Simulation summary

crystal; space group; theory; result
MnPo2; R-3m; r2SCAN; "r²SCAN-calculated μ_0M_s 0.42 T; self-consistent r2SCAN anisotropy field 146.6 T; upper bound on (BH)_max from self-consistent r2SCAN 36 kJ/m³; self-consistent r2SCAN magnetic hardness parameter 13.15"
Ta2MnB4; Immm; r2SCAN; r²SCAN-calculated μ_0M_s 0.00 T
CrTeI; P2_1/m; r2SCAN; r²SCAN-calculated μ_0M_s 0.00 T
TaFe4Si; Cmc21; r2SCAN; r²SCAN-calculated μ_0M_s 1.35 T
YCo5; Imma; r2SCAN; "r²SCAN-calculated μ_0M_s 1.10 T; self-consistent r2SCAN anisotropy field 7.1 T; upper bound on (BH)_max from self-consistent r2SCAN 243 kJ/m³; self-consistent r2SCAN magnetic hardness parameter 1.79"
CsCr2OsO6; P6_3/mcm; r2SCAN; r²SCAN-calculated μ_0M_s 0.00 T
CoIr; P4/mmm; r2SCAN; r²SCAN-calculated μ_0M_s 0.00 T
Co3Pt4Sb; P4/mmm; r2SCAN; "r²SCAN-calculated μ_0M_s 0.67 T; self-consistent r2SCAN anisotropy field -4.9 T; upper bound on (BH)_max from self-consistent r2SCAN 0 kJ/m³; self-consistent r2SCAN magnetic hardness parameter 0.00"
KCr2OsO6; P6322; r2SCAN; r²SCAN-calculated μ_0M_s 0.00 T
WFe; P6_3/mmc; r2SCAN; r²SCAN-calculated μ_0M_s 0.00 T
FeCoGe4; P4/nbm; r2SCAN; r²SCAN-calculated μ_0M_s 0.00 T
Cr2O3; R-3c; r2SCAN; r²SCAN-calculated μ_0M_s 0.00 T
Cr3S4; I4_1/amd; r2SCAN; r²SCAN-calculated μ_0M_s 0.92 T
Fe4Os; I4/mmm; r2SCAN; r²SCAN-calculated μ_0M_s 0.00 T
Li3Co5Pt8; P4/mmm; r2SCAN; r²SCAN-calculated μ_0M_s 0.72 T
MnV5Te6; P-31m; r2SCAN; r²SCAN-calculated μ_0M_s 0.08 T
La3Co14Ir; P-62m; r2SCAN; "r²SCAN-calculated μ_0M_s 0.99 T; self-consistent r2SCAN anisotropy field 8.0 T; upper bound on (BH)_max from self-consistent r2SCAN 193 kJ/m³; self-consistent r2SCAN magnetic hardness parameter 2.01"
TaFeSn4; P4/nbm; r2SCAN; r²SCAN-calculated μ_0M_s 0.00 T
Mn2BiSb; Pnma; r2SCAN; r²SCAN-calculated μ_0M_s 0.97 T
Mn4PbAs2; P6_3/mmc; r2SCAN; r²SCAN-calculated μ_0M_s 0.00 T
Fe5SiB2; I4/mcm; r2SCAN; "r²SCAN-calculated μ_0M_s 1.67 T; self-consistent r2SCAN anisotropy field -0.7 T; upper bound on (BH)_max from self-consistent r2SCAN 0 kJ/m³; self-consistent r2SCAN magnetic hardness parameter 0.00"
Co3Ga; P4/mmm; r2SCAN; r²SCAN-calculated μ_0M_s 1.29 T
hexagonal FeGe; P6/mmm; r2SCAN; r²SCAN-calculated μ_0M_s 0.00 T
Y4Co19Ir; Cmmm; r2SCAN; "r²SCAN-calculated μ_0M_s 1.08 T; self-consistent r2SCAN anisotropy field 8.0 T; upper bound on (BH)_max from self-consistent r2SCAN 233 kJ/m³; self-consistent r2SCAN magnetic hardness parameter 1.92"
ThHf2Fe9; P6_3/mmc; r2SCAN; "r²SCAN-calculated μ_0M_s 1.22 T; self-consistent r2SCAN anisotropy field 7.0 T; upper bound on (BH)_max from self-consistent r2SCAN 297 kJ/m³; self-consistent r2SCAN magnetic hardness parameter 1.69"
FeCo; R-3m; r2SCAN; "r²SCAN-calculated μ_0M_s 2.39 T; self-consistent r2SCAN anisotropy field -1.9 T; upper bound on (BH)_max from self-consistent r2SCAN 0 kJ/m³; self-consistent r2SCAN magnetic hardness parameter 0.00"
LaMnC; P4/nmm; r2SCAN; r²SCAN-calculated μ_0M_s 0.38 T
Mn3Fe2Ir2Ga; P-4m2; r2SCAN; "r²SCAN-calculated μ_0M_s 0.25 T; self-consistent r2SCAN anisotropy field 81.0 T; upper bound on (BH)_max from self-consistent r2SCAN 13 kJ/m³; self-consistent r2SCAN magnetic hardness parameter 12.65"
Mn3Os3Ga2; P-4m2; r2SCAN; r²SCAN-calculated μ_0M_s 0.00 T
phi-Mn3Al10; -; r2SCAN; r²SCAN-calculated μ_0M_s 0.00 T
FeNi7; Fm-3m; r2SCAN; r²SCAN-calculated μ_0M_s 1.09 T